Task: estimate the HSE06 hybrid DFT result for CrVTi3N5 [R3m, rhombohedral] (biaxially strained by +1% in the (0001) plane) (remark: doubtful: the cell isn't fully relaxed).
Answer: density of electronic states g(E) within roughly 0.2 eV on either side of the Fermi level 0.210 states/eV per atom, near-EF spin polarization -31.02 %, largest on-site spin moment 2.533 μB, energy relative to the unstrained structure 3.552 meV per atom and mean in-plane normal stress in the tension-positive convention 5.948 GPa

Task: estimate the DFT (PBEsol) result for PdZn6Co [P4/mmm, tetragonal].
Answer: V/N 13 Å^3/atom

Task: estimate the HSE06 hybrid DFT result for SnAg2SrSe4 [I-42m, tetragonal] (constrained to the CaAg2SnSe4 lattice).
Answer: calculated min. direct gap 1.668 eV

Task: estimate the rVV10 result for C34H42N6NiS4 [P-1, triclinic] (under 3 GPa) (remark: doubtful: the cell isn't fully relaxed).
Answer: calculated band gap Eg 0.4 eV

Task: estimate the HSE06 hybrid DFT result for SbGaO2Se [P4mm] (+1.5% biaxial strain in the (001) plane).
Answer: strong-absorption onset (α = 10 μm⁻¹) 3.008 eV, reflectance R at λ = 589 nm 24.43 %, refractive index at a wavelength of 589 nm 2.955, extinction coefficient κ (λ = 589 nm) 0.000, refractive index at a wavelength of 193 nm 1.948 and extinction coefficient κ (λ = 193 nm) 1.857

Q: What does mBEEF give for CuTeBiSe [R3m, rhombohedral]?
A: The CBM effective mass is 0.47 m0.

Task: estimate the PBEsol+SOC result for Fe3DyB2 [P6/mmm, hexagonal].
Answer: magnetic moment per atom 1.2 Bohr magnetons per atom

Task: estimate the MACE-MPA-0 (machine-learned potential) result for AuSrSe2 [C2/m, monoclinic] (remark: without LO-TO splitting).
Answer: highest Γ-point phonon frequency 208 cm-1